Relaxed structures from a DFT study of a P vacancy near the interface of Al2O3 on In-terminated InP(001)

They can include metastable forms and reference structures, such as a clean host or a free molecule. Learned potentials proposed many of the starting structures, and made any amorphous part.

A periodic cell (Al58H2In56O98P47, charge -1), relaxed in r2SCAN:
261
Lattice="11.8136 0 0 0 11.8136 0 0.3338 0.4991 31.6408" pbc="T T T"
In 6.46 5.716 0.018
In 0.516 0.12 0.094
O 7.91 10.835 0.118
In 8.996 3.054 0.162
In 11.502 6.304 0.178
In 2.774 3.295 0.257
In 6.081 0.029 0.442
In 8.941 9.224 0.947
In 2.947 9.075 1.013
P 4.537 4.744 1.568
P 7.427 1.77 1.714
P 10.306 4.639 1.706
P 1.558 1.69 1.848
P 7.337 7.47 1.795
P 1.368 7.396 1.851
P 10.67 10.762 1.896
P 4.562 10.627 2.051
In 8.984 0.305 3.229
In 11.843 3.192 3.216
In 5.922 3.272 3.181
In 3.064 6.05 3.245
In 8.874 6.072 3.294
In 2.978 0.292 3.437
In 5.982 8.977 3.393
In 0.074 9.087 3.364
P 1.552 4.612 4.723
P 7.523 10.554 4.692
P 4.54 1.777 4.758
P 10.391 1.766 4.77
P 7.425 4.616 4.784
P 10.411 7.536 4.764
P 4.427 7.564 4.797
P 1.577 10.505 4.865
In 6.008 0.217 6.17
In 11.874 0.258 6.237
In 5.95 6.106 6.249
In 8.957 9.064 6.208
In 3.007 3.173 6.273
In 8.963 3.206 6.307
In 0.105 6.087 6.286
In 3.001 8.994 6.375
P 1.488 1.744 7.739
P 7.458 1.675 7.692
P 4.468 4.674 7.726
P 7.449 7.617 7.679
P 10.415 10.539 7.689
P 4.521 10.574 7.679
P 10.502 4.596 7.821
P 1.604 7.445 7.881
In 3.016 0.253 9.124
In 5.95 3.158 9.131
In 8.919 6.1 9.129
In 8.919 0.189 9.165
In 0.105 9.075 9.154
In 5.994 9.116 9.162
In 0.227 3.236 9.545
In 3.066 5.917 9.542
P 4.368 1.82 10.616
P 7.402 4.689 10.62
P 10.364 7.63 10.615
P 1.499 10.618 10.628
P 10.336 1.645 10.652
P 4.568 7.667 10.659
P 7.403 10.608 10.658
In 2.633 3.654 11.46
In 8.878 3.183 12.036
In 2.983 9.1 12.012
In 5.897 0.346 12.072
In 8.872 9.119 12.124
In 11.852 0.28 12.173
In 5.953 6.153 12.175
In 11.653 6.291 12.308
P 1.545 1.968 13.394
P 4.334 4.612 13.422
P 4.429 10.591 13.465
P 7.408 1.793 13.564
P 10.334 4.607 13.633
P 1.53 7.659 13.602
P 10.34 10.569 13.62
P 7.486 7.604 13.655
In 2.984 0.386 14.786
In 5.96 9.206 14.941
In 8.885 0.325 15.042
In 5.828 3.228 14.98
In 3.023 6.092 14.996
In 11.878 3.171 15.113
In 11.751 9.055 15.122
In 8.916 6.089 15.188
P 1.414 10.808 16.303
P 4.604 1.494 16.412
P 4.58 7.611 16.409
P 7.265 10.782 16.458
P 10.387 1.679 16.626
P 7.353 4.577 16.601
P 1.551 4.717 16.565
P 10.487 7.452 16.741
In 2.947 9.17 17.4
In 8.799 9.126 17.521
In 3.021 2.947 17.632
In 6.282 6.453 17.938
In 0.299 0.445 18.145
In 8.795 3.005 18.126
O 1.482 7.976 18.33
In 6.017 0.364 18.419
In 0.484 6.171 18.441
O 7.279 8.113 18.589
O 1.487 2.029 18.77
O 7.751 1.406 19.128
O 4.409 3.309 19.145
H 9.542 4.071 19.269
O 2.646 10.166 19.287
O 8.595 10.238 19.352
O 4.297 0.675 19.745
O 3.33 5.979 19.66
Al 1.295 9.009 19.725
O 5.597 10.231 19.806
O 0.664 4.591 19.898
Al 7.107 9.295 19.908
Al 4.559 4.817 19.983
O 6.03 5.826 19.952
O 11.399 9.342 19.985
O 11.509 11.788 20.079
Al 1.084 2.913 20.226
Al 10.072 10.653 20.309
Al 3.949 10.838 20.306
O 11.701 6.943 20.619
Al 4.341 2.225 20.728
Al 7.924 1.413 20.938
O 11.374 2.462 21.004
O 6.212 2.172 21.116
Al 3.039 6.797 21.135
O 2.235 8.325 21.081
O 2.556 2.92 21.219
O 9.491 0.447 21.324
Al 0.397 5.487 21.384
O 7.121 8.229 21.377
Al 6.156 6.71 21.524
Al 10.934 8.334 21.488
O 4.71 4.011 21.575
O 9.536 9.545 21.601
O 8.491 3.053 21.693
Al 11.339 0.786 21.777
O 3.147 10.638 21.977
Al 10.217 3.248 22.132
Al 6.653 3.668 22.114
O 2.063 5.636 22.128
O 4.493 6.895 22.13
O 7.262 11.947 22.126
O 4.231 1.166 22.333
O 10.875 4.882 22.392
O 1.201 0.894 22.541
O 6.871 5.434 22.544
Al 3.021 4.061 22.581
O 9.826 7.382 22.626
Al 2.125 9.244 22.614
Al 8.432 8.564 22.671
O 0.306 9.049 22.671
Al 5.908 1.061 22.797
Al 8.91 11.513 22.999
Al 2.816 12.121 22.989
O 10.807 11.46 23.201
O 10.928 2.301 23.455
O 6.444 2.669 23.565
Al 10.193 6.013 23.643
O 1.567 3.709 23.76
O 2.844 8.089 23.78
O 4.104 4.728 23.869
O 8.501 9.978 23.853
Al 0.982 2.025 23.952
Al 3.776 6.546 23.97
O 7.573 7.698 24.017
Al 11.731 10.215 23.972
O 8.767 1.107 24.149
Al 7.162 6.013 24.245
O 1.748 10.323 24.231
O 8.875 5.185 24.443
O 2.744 1.209 24.54
O 6.092 0.422 24.574
O 11.668 6.345 24.593
Al 7.264 1.731 24.793
O 5.277 6.841 24.847
Al 1.132 5.086 24.867
Al 10.231 1.633 25.1
Al 2.361 8.961 25.247
Al 8.136 8.95 25.285
O 12.019 1.407 25.411
Al 4.988 4.516 25.382
O 6.724 4.75 25.414
O 2.566 5.941 25.382
O 10.955 9.556 25.407
O 6.325 9.559 25.577
O 9.408 7.581 25.757
Al 8.457 4.124 25.9
Al 11.324 7.752 25.874
O 10.157 3.313 25.985
Al 5.375 8.157 26.048
Al 6.043 11.235 26.048
Al 3.651 1.367 26.059
O 4.573 2.932 26.126
O 7.767 2.49 26.242
O 1.003 4.261 26.45
O 1.205 8.303 26.38
O 3.694 8.733 26.36
O 9.688 0.457 26.487
O 4.528 11.786 26.737
O 8.554 9.718 26.892
Al 10.233 10.512 26.884
Al 0.721 0.958 26.996
O 4.467 5.3 26.999
Al 2.587 5.067 27.142
Al 11.376 3.576 27.249
O 11.065 6.519 27.201
Al 9.299 6.635 27.241
O 6.533 7.442 27.238
O 12.034 11.156 27.241
O 2.361 1.417 27.31
O 8.609 5.042 27.441
O 6.902 12.073 27.401
Al 8.388 1.28 27.593
Al 2.569 8.067 27.747
Al 4.788 3.618 27.892
O 11.51 1.976 28.044
O 1.898 6.407 28.106
Al 5.53 6.309 28.261
Al 7.631 8.857 28.25
O 3.047 3.77 28.366
O 10.785 9.414 28.417
O 4.13 7.522 28.537
Al 5.367 12.132 28.539
O 4.866 2.044 28.618
O 6.131 4.609 28.64
Al 12.059 6.119 28.566
O 6.051 9.674 28.61
O 8.817 7.47 28.659
O 8.531 2.67 28.754
O 11.657 4.413 28.828
Al 0.388 10.348 28.776
Al 3.047 1.897 28.945
Al 7.86 4.249 28.916
O 1.98 9.503 28.855
O 9.203 12.12 29.038
O 3.669 11.919 29.337
Al 10.658 1.207 29.429
Al 5.152 8.537 29.567
Al 9.986 8.396 29.682
O 11.449 7.101 29.813
O 8.449 9.539 29.754
O 6.107 7.079 29.925
O 11.786 11.691 29.907
Al 3.005 10.48 29.978
Al 8.044 11.207 30.008
O 6.439 12.01 30.024
O 1.724 2.129 30.145
Al 0.567 3.48 30.189
O 8.116 4.831 30.616
O 10.904 2.474 30.729
O 4.156 9.35 30.716
H 4.27 2.984 30.87
O 1.29 4.723 31.204
O 10.364 8.454 31.43
O 2.106 10.816 31.44

A periodic cell (Al58H2In56O98P47, charge -2, net moment 1 μB), relaxed in r2SCAN:
261
Lattice="11.8136 0 0 0 11.8136 0 0.3338 0.4991 31.6408" pbc="T T T"
In 6.459 5.713 0.023
In 0.511 0.114 0.105
O 7.914 10.83 0.118
In 8.998 3.056 0.169
In 11.5 6.3 0.179
In 2.776 3.302 0.265
In 6.086 0.023 0.448
In 2.948 9.073 1.019
In 8.943 9.22 0.956
P 4.547 4.738 1.576
P 7.433 1.766 1.712
P 10.306 4.638 1.71
P 1.559 1.692 1.845
P 1.377 7.379 1.841
P 7.338 7.466 1.796
P 10.673 10.755 1.903
P 4.567 10.621 2.052
In 8.984 0.299 3.24
In 11.845 3.188 3.227
In 5.939 3.266 3.195
In 3.074 6.046 3.258
In 8.868 6.066 3.307
In 2.984 0.296 3.435
In 5.985 8.97 3.406
In 0.075 9.059 3.357
P 1.56 4.605 4.725
P 7.527 10.546 4.699
P 4.555 1.769 4.756
P 10.391 1.76 4.773
P 7.436 4.606 4.805
P 4.442 7.55 4.81
P 10.405 7.529 4.767
P 1.591 10.48 4.827
In 6.017 0.213 6.19
In 11.869 0.203 6.201
In 8.951 9.053 6.232
In 3.029 3.173 6.278
In 8.982 3.2 6.343
In 0.107 6.081 6.29
In 5.953 6.085 6.288
In 3.012 9.003 6.373
P 1.532 1.65 7.655
P 7.449 1.685 7.709
P 7.471 7.587 7.705
P 10.404 10.542 7.694
P 4.544 10.555 7.689
P 10.542 4.581 7.848
P 4.44 4.684 7.761
P 1.576 7.487 7.849
In 3.045 0.237 9.149
In 8.907 0.191 9.184
In 5.935 3.17 9.168
In 8.982 6.116 9.19
In 6 9.084 9.188
In 11.875 9.062 9.188
In 0.293 3.093 9.45
In 2.946 5.952 9.546
P 4.354 1.834 10.643
P 7.42 4.69 10.627
P 1.5 10.608 10.63
P 10.338 1.653 10.654
P 10.452 7.569 10.697
P 4.527 7.651 10.66
P 7.421 10.577 10.671
In 2.411 3.609 11.439
In 5.915 0.353 12.058
In 8.931 3.233 12.078
In 0.274 6.039 12.086
In 2.97 9.096 12.057
In 8.912 9.059 12.12
In 11.836 0.257 12.174
In 5.928 6.135 12.165
P 1.502 1.944 13.424
P 4.274 4.6 13.376
P 7.415 1.814 13.548
P 4.442 10.611 13.459
P 10.396 4.698 13.595
P 7.464 7.596 13.646
P 1.515 7.706 13.647
P 10.314 10.567 13.628
In 2.979 0.379 14.791
In 5.806 3.251 14.935
In 5.95 9.203 14.932
In 8.867 0.337 15.038
In 3.017 6.124 14.965
In 11.818 3.201 15.093
In 8.928 6.08 15.146
In 11.745 9.062 15.118
P 1.397 10.823 16.318
P 4.604 1.514 16.398
P 4.576 7.613 16.415
P 1.549 4.719 16.539
P 7.255 10.781 16.457
P 10.368 1.689 16.631
P 7.336 4.585 16.579
P 10.469 7.458 16.735
In 2.927 9.168 17.386
In 8.791 9.128 17.519
In 3.014 2.962 17.614
In 6.285 6.456 17.925
In 0.291 0.466 18.138
In 8.767 3.019 18.104
O 1.479 7.965 18.338
In 6.007 0.375 18.394
In 0.467 6.165 18.396
O 7.281 8.109 18.6
O 1.489 2.041 18.771
O 7.737 1.411 19.127
O 4.4 3.308 19.145
H 9.502 4.07 19.273
O 2.641 10.158 19.291
O 8.591 10.239 19.36
O 4.297 0.672 19.748
O 3.335 5.98 19.663
Al 1.291 9.002 19.726
O 5.588 10.221 19.82
O 0.658 4.605 19.892
Al 7.102 9.297 19.908
Al 4.564 4.818 19.975
O 6.036 5.825 19.953
O 11.397 9.35 19.994
O 11.505 11.794 20.08
Al 1.082 2.928 20.218
Al 10.071 10.656 20.305
Al 3.945 10.832 20.3
O 11.697 6.959 20.634
Al 4.335 2.227 20.719
Al 7.92 1.417 20.93
O 11.376 2.47 21.007
O 6.208 2.176 21.12
Al 3.039 6.799 21.132
O 2.233 8.327 21.089
O 2.55 2.927 21.22
O 9.489 0.457 21.325
Al 0.394 5.499 21.376
O 7.122 8.232 21.383
Al 6.155 6.712 21.518
Al 10.933 8.344 21.494
O 4.709 4.017 21.573
O 9.536 9.561 21.614
O 8.487 3.058 21.697
Al 11.34 0.788 21.764
O 3.143 10.644 21.982
Al 10.215 3.253 22.129
Al 6.649 3.674 22.111
O 2.062 5.641 22.129
O 4.493 6.901 22.134
O 7.261 11.953 22.127
O 4.227 1.178 22.334
O 10.874 4.888 22.39
O 1.197 0.898 22.543
O 6.87 5.44 22.547
Al 3.021 4.066 22.575
O 9.822 7.392 22.634
Al 2.123 9.249 22.616
Al 8.428 8.572 22.673
O 0.304 9.057 22.68
Al 5.906 1.072 22.788
Al 8.91 11.516 22.992
Al 2.814 12.131 22.983
O 10.806 11.472 23.206
O 10.925 2.318 23.463
O 6.441 2.677 23.566
Al 10.193 6.016 23.638
O 1.568 3.712 23.761
O 2.843 8.095 23.784
Al 0.975 2.031 23.948
O 4.102 4.732 23.869
O 8.496 9.986 23.859
Al 3.776 6.551 23.963
O 7.571 7.704 24.025
Al 11.73 10.225 23.975
O 8.766 1.109 24.148
Al 7.163 6.018 24.244
O 1.744 10.326 24.242
O 8.876 5.191 24.446
O 2.742 1.211 24.54
O 6.088 0.429 24.572
O 11.666 6.348 24.595
Al 7.262 1.735 24.787
O 5.273 6.845 24.849
Al 1.131 5.089 24.864
Al 10.23 1.635 25.096
Al 2.357 8.964 25.25
Al 8.135 8.955 25.287
O 12.018 1.408 25.41
Al 4.987 4.52 25.38
O 6.723 4.756 25.416
O 2.564 5.943 25.383
O 10.953 9.56 25.41
O 6.321 9.563 25.581
O 9.406 7.587 25.764
Al 8.455 4.127 25.9
Al 11.321 7.754 25.875
O 10.153 3.313 25.99
Al 5.372 8.16 26.049
Al 6.042 11.241 26.044
Al 3.651 1.369 26.056
O 4.573 2.935 26.125
O 7.764 2.492 26.238
O 1 4.263 26.448
O 1.202 8.304 26.384
O 3.69 8.735 26.365
O 9.687 0.459 26.486
O 4.527 11.789 26.736
O 8.551 9.722 26.894
Al 10.231 10.514 26.884
Al 0.721 0.958 26.994
O 4.466 5.302 26.999
Al 2.585 5.069 27.139
Al 11.376 3.575 27.248
O 11.063 6.518 27.202
Al 9.298 6.636 27.243
O 6.53 7.445 27.24
O 12.034 11.158 27.243
O 2.361 1.417 27.308
O 8.606 5.044 27.442
O 6.902 12.075 27.4
Al 8.387 1.282 27.59
Al 2.567 8.067 27.75
Al 4.785 3.619 27.89
O 11.51 1.975 28.043
O 1.896 6.406 28.108
Al 5.529 6.31 28.262
Al 7.628 8.859 28.251
O 3.045 3.771 28.361
O 10.785 9.414 28.417
O 4.128 7.521 28.54
Al 5.368 12.132 28.54
O 4.864 2.045 28.617
O 6.128 4.61 28.64
Al 12.057 6.117 28.568
O 6.048 9.674 28.612
O 8.814 7.471 28.66
O 8.522 2.67 28.75
O 11.657 4.411 28.827
Al 0.387 10.348 28.778
Al 3.045 1.897 28.945
Al 7.858 4.249 28.918
O 1.979 9.503 28.858
O 9.206 12.123 29.037
O 3.67 11.918 29.337
Al 10.663 1.205 29.431
Al 5.151 8.536 29.57
Al 9.984 8.398 29.683
O 11.442 7.096 29.813
O 8.447 9.542 29.75
O 6.105 7.078 29.927
O 11.786 11.688 29.91
Al 3.005 10.48 29.982
Al 8.048 11.209 30.01
O 6.442 12.01 30.024
O 1.72 2.124 30.139
Al 0.568 3.478 30.19
O 8.117 4.83 30.615
O 10.903 2.474 30.727
O 4.155 9.349 30.717
H 4.257 2.998 30.856
O 1.292 4.724 31.199
O 10.368 8.46 31.427
O 2.107 10.815 31.443

A periodic cell (Al58H2In56O98P47, charge -4, net moment 1 μB), relaxed in r2SCAN:
261
Lattice="11.8136 0 0 0 11.8136 0 0.3338 0.4991 31.6408" pbc="T T T"
In 0.476 0.12 0.072
O 7.951 10.838 0.082
In 9.037 3.094 0.21
In 11.492 6.307 0.206
In 2.774 3.369 0.344
In 6.128 0.03 0.437
In 2.948 9.085 1.025
In 8.942 9.227 0.998
P 4.47 4.853 1.616
P 7.426 1.8 1.712
P 1.517 1.703 1.833
P 10.313 4.671 1.758
P 7.274 7.563 1.832
P 1.353 7.419 1.863
P 10.658 10.793 1.911
P 4.564 10.658 2.032
In 5.876 3.331 3.145
In 8.961 0.331 3.259
In 11.842 3.208 3.263
In 3.014 6.062 3.317
In 8.823 6.144 3.281
In 2.97 0.327 3.414
In 0.056 9.103 3.369
In 5.995 9.054 3.451
P 4.54 1.8 4.737
P 10.377 1.777 4.798
P 1.506 4.637 4.791
P 7.424 4.632 4.754
P 4.423 7.607 4.82
P 10.375 7.577 4.774
P 1.589 10.512 4.829
P 7.509 10.627 4.769
In 11.869 0.22 6.221
In 5.985 0.28 6.231
In 5.978 6.132 6.239
In 3.02 3.189 6.276
In 8.934 3.235 6.326
In 11.869 6.132 6.315
In 8.938 9.098 6.258
In 3 9.041 6.395
P 1.526 1.674 7.667
P 7.44 1.726 7.745
P 4.516 4.682 7.686
P 7.457 7.622 7.721
P 4.516 10.604 7.721
P 10.414 10.555 7.731
P 10.468 4.627 7.833
P 1.569 7.511 7.86
In 8.91 0.223 9.202
In 3.046 0.306 9.204
In 5.9 3.174 9.215
In 8.956 6.154 9.226
In 5.978 9.121 9.202
In 11.871 9.058 9.237
In 0.272 3.187 9.39
In 3.021 5.906 9.419
P 10.34 1.715 10.649
P 4.493 7.665 10.643
P 4.289 1.921 10.72
P 7.388 4.726 10.655
P 1.48 10.644 10.651
P 7.424 10.595 10.685
P 10.469 7.546 10.764
In 2.144 4.031 11.413
In 5.875 0.389 12.013
In 8.901 3.256 12.087
In 2.936 9.102 12.056
In 8.915 9.074 12.127
In 11.831 0.323 12.181
In 5.891 6.175 12.18
In 0.22 5.978 12.259
P 1.505 2.028 13.389
P 4.241 4.641 13.385
P 4.413 10.639 13.446
P 7.381 1.827 13.548
P 10.294 10.616 13.634
P 10.28 4.704 13.7
P 7.436 7.64 13.667
P 1.476 7.76 13.693
In 2.932 0.418 14.749
In 5.783 3.293 14.914
In 5.916 9.251 14.925
In 8.84 0.373 15.039
In 2.999 6.166 14.967
In 11.796 3.198 15.083
In 11.719 9.121 15.132
In 8.839 6.107 15.202
P 1.377 10.867 16.334
P 4.582 1.537 16.368
P 4.555 7.659 16.424
P 1.529 4.735 16.532
P 7.237 10.804 16.471
P 7.272 4.596 16.631
P 10.348 1.707 16.653
P 10.443 7.487 16.743
In 2.896 9.201 17.38
In 8.771 9.151 17.53
In 3.005 2.984 17.593
In 6.237 6.491 17.935
In 8.76 3.056 18.11
In 0.271 0.487 18.15
In 5.995 0.436 18.349
O 1.478 7.963 18.349
In 0.437 6.176 18.37
O 7.276 8.114 18.617
O 1.499 2.047 18.768
O 7.744 1.423 19.122
O 4.398 3.295 19.144
H 9.504 4.097 19.288
O 2.626 10.16 19.31
O 8.591 10.238 19.39
O 4.31 0.654 19.743
O 3.365 5.976 19.667
Al 1.292 8.992 19.738
O 0.676 4.614 19.887
Al 7.095 9.295 19.927
O 5.566 10.167 19.868
Al 4.584 4.804 19.972
O 6.049 5.817 19.964
O 11.398 9.345 20.013
O 11.517 11.789 20.101
Al 1.092 2.936 20.209
Al 10.081 10.655 20.317
Al 3.952 10.813 20.302
Al 4.336 2.213 20.708
O 11.704 6.962 20.652
Al 7.929 1.403 20.92
O 11.385 2.47 20.985
O 6.215 2.159 21.113
Al 3.059 6.792 21.134
O 2.242 8.314 21.099
O 2.556 2.92 21.22
O 9.501 0.455 21.333
Al 0.412 5.499 21.372
O 7.141 8.216 21.397
Al 6.167 6.702 21.524
Al 10.942 8.345 21.509
O 4.721 4.001 21.571
O 9.547 9.573 21.644
O 8.494 3.047 21.691
Al 11.346 0.797 21.782
O 3.156 10.625 21.995
Al 10.226 3.247 22.11
Al 6.654 3.656 22.106
O 2.08 5.631 22.129
O 4.507 6.894 22.146
O 7.268 11.925 22.105
O 4.234 1.164 22.319
O 10.893 4.876 22.384
O 1.214 0.88 22.537
O 6.877 5.421 22.544
Al 3.035 4.056 22.573
O 9.834 7.386 22.64
Al 2.135 9.235 22.627
Al 8.436 8.559 22.684
O 0.317 9.049 22.693
Al 5.915 1.048 22.763
Al 8.917 11.482 22.982
Al 2.83 12.116 22.977
O 10.813 11.458 23.227
O 10.947 2.272 23.418
O 6.446 2.65 23.553
Al 10.216 6.005 23.635
O 1.581 3.697 23.759
O 2.852 8.077 23.795
Al 1.007 2.009 23.945
O 4.115 4.715 23.867
O 8.491 9.966 23.875
Al 3.788 6.534 23.971
O 7.58 7.676 24.026
Al 11.742 10.212 23.993
O 8.767 1.093 24.118
Al 7.187 5.988 24.236
O 1.757 10.312 24.255
O 8.895 5.157 24.406
O 6.092 0.392 24.542
O 2.761 1.206 24.527
O 11.69 6.324 24.592
Al 7.263 1.702 24.771
Al 1.152 5.065 24.875
O 5.278 6.812 24.87
Al 10.255 1.58 25.051
Al 8.139 8.919 25.297
Al 2.372 8.951 25.262
O 12.04 1.361 25.388
Al 5.005 4.515 25.383
O 6.749 4.721 25.394
O 2.588 5.915 25.396
O 10.967 9.525 25.416
O 6.321 9.523 25.578
O 9.429 7.542 25.747
Al 8.492 4.078 25.845
O 10.185 3.268 25.923
Al 11.344 7.727 25.878
Al 6.03 11.204 26.013
Al 3.658 1.356 26.052
O 4.596 2.914 26.11
Al 5.377 8.124 26.081
O 7.78 2.454 26.218
O 1.015 4.232 26.447
O 1.221 8.274 26.384
O 3.701 8.723 26.373
O 9.703 12.208 26.422
O 4.522 11.759 26.706
O 8.56 9.672 26.899
Al 10.242 10.469 26.901
Al 0.724 0.931 26.991
O 4.502 5.272 27.015
Al 11.372 3.55 27.23
Al 2.607 5.043 27.157
O 11.095 6.499 27.206
Al 9.329 6.598 27.234
O 6.57 7.399 27.227
O 12.043 11.127 27.244
O 2.366 1.4 27.297
O 8.682 4.984 27.377
O 6.899 12.036 27.355
Al 8.42 1.184 27.522
Al 2.578 8.043 27.763
Al 4.828 3.58 27.881
O 11.499 1.949 28.007
O 1.906 6.38 28.119
Al 5.594 6.255 28.276
Al 7.63 8.798 28.255
O 3.083 3.741 28.351
O 10.789 9.389 28.431
O 4.153 7.483 28.517
Al 5.375 12.089 28.528
O 4.88 2.003 28.601
O 6.234 4.524 28.576
Al 12.066 6.09 28.592
O 8.838 7.427 28.647
O 6.047 9.62 28.604
O 8.733 2.565 28.654
Al 7.985 4.133 28.834
O 11.67 4.38 28.811
Al 0.373 10.354 28.805
Al 3.055 1.878 28.942
O 1.969 9.484 28.858
O 9.203 12.009 28.96
O 3.68 11.882 29.315
Al 10.564 1.254 29.391
Al 5.161 8.478 29.584
Al 9.983 8.365 29.697
O 11.442 7.076 29.828
O 8.43 9.478 29.756
O 6.128 7.018 29.907
O 11.73 11.715 29.89
Al 3.009 10.452 29.977
Al 8.053 11.152 29.991
O 6.459 11.979 29.997
O 1.719 2.103 30.11
Al 0.573 3.457 30.193
O 8.352 4.733 30.442
O 10.906 2.463 30.728
O 4.148 9.31 30.71
H 4.21 3.045 30.886
O 1.279 4.723 31.184
O 10.364 8.465 31.44
O 2.094 10.815 31.418
In 6.956 6.108 31.633
